According to r²SCAN+rVV10, NiTi₂Te₄(001) [C2/m] has a surface energy of 0.41 J/m².